ordered Sn0.5Si0.5O2 (space group Pmn21); r2SCAN; volume: 9.9 Å³ per atom
Tl2ZrCl4Br2 (space group C2/m); DSH; calculated band gap: 5.23 eV